According to DFT-PBEsol, a (100)-oriented surface of CoFe in Cmmm, #65 (4.2 Å thin film) has a density of states within about 0.2 eV of the Fermi level of 1.389 states/eV per atom, a spin polarisation near the Fermi level of -78.49 % and a largest spin moment on one atom of 2.932 μB.
At the DFT-r2SCAN level, Ag2NiSn in P4/nmm, #129 shows a density of states within about 0.2 eV of the Fermi level of 0.411 states/eV per atom.
According to DFT (LDA), a sheet of WMoTe4 in Pmn21 (1 layer) has a density of states within about 0.2 eV of the Fermi level of 0.202 states/eV per atom.
According to DFT-PBEsol, a (101)-oriented surface of ZnIn2 in I4/mcm, #140 (6.3 Å thin film) has a density of states within about 0.2 eV of the Fermi level of 0.519 states/eV per atom.
At the PBEsol+D3(BJ) level, a (110)-oriented surface of ordered In0.5Ga0.5Se in P4/mmm, #123 (5.7 Å thin film) shows a density of states within about 0.2 eV of the Fermi level of 0.337 states/eV per atom.
At the DFT-PBE level, a (11-20)-oriented surface of SnSi4C3Ge2 in R3m, #160 (7.0 Å thin film) shows a density of states within about 0.2 eV of the Fermi level of 0.205 states/eV per atom.
According to DFT-r2SCAN, a (100)-oriented surface of LaNi2Ge2 in I4/mmm, #139 (8.3 Å thin film) has a density of states within about 0.2 eV of the Fermi level of 0.626 states/eV per atom.
At the DFT-PBE level, a (10-10) slab of ScCuSi (film thickness ~11 Å, plane indexed on the ordered lattice, Mg replacing the outermost Sc atoms) shows a density of states within about 0.2 eV of the Fermi level of 0.449 states/eV per atom.